MgMnCr2Se6 in R3 | r2SCAN meta-GGA | normalized volume derivative of the magnetic moment, (V/M)(dM/dV) 0.72 | K 73.2 GPa
orthorhombic Sc3S in Cmcm | r2SCAN meta-GGA | normalized volume derivative of the magnetic moment, (V/M)(dM/dV) 1.64 | K 73.4 GPa
hexagonal Y6PtSn2 in P-62m | r2SCAN meta-GGA | normalized volume derivative of the magnetic moment, (V/M)(dM/dV) -0.12 | K 66.1 GPa
Hf2Co12P7 in P-6 | r2SCAN meta-GGA | normalized volume derivative of the magnetic moment, (V/M)(dM/dV) 0.93 | K 234 GPa
tetragonal V2Pd9Sb in P4/mmm | r2SCAN meta-GGA | normalized volume derivative of the magnetic moment, (V/M)(dM/dV) 1.12 | K 172 GPa
orthorhombic Hf3Co4Ge2Si2 in Immm | r2SCAN meta-GGA | normalized volume derivative of the magnetic moment, (V/M)(dM/dV) 4.54 | K 179 GPa
orthorhombic Ba4Ni3CoS8 in Amm2 | r2SCAN meta-GGA | normalized volume derivative of the magnetic moment, (V/M)(dM/dV) 1.45 | K 49.9 GPa
Sr4N2F5 in Immm | r2SCAN meta-GGA | normalized volume derivative of the magnetic moment, (V/M)(dM/dV) 0.05 | K 63.1 GPa
Y5Mg in P4/mmm | r2SCAN meta-GGA | normalized volume derivative of the magnetic moment, (V/M)(dM/dV) 0.39 | K 40.6 GPa
orthorhombic Ce3Rh2Si2 in Pbcm | r2SCAN meta-GGA | normalized volume derivative of the magnetic moment, (V/M)(dM/dV) 1.92 | K 80.4 GPa
Sr3La2CoFe4O15 in R-3m | r2SCAN+U | normalized volume derivative of the magnetic moment, (V/M)(dM/dV) 0.21 | K 173 GPa
tetragonal YMn2Ge2 in I4/mmm | r2SCAN meta-GGA | normalized volume derivative of the magnetic moment, (V/M)(dM/dV) 0.69 | K 84.7 GPa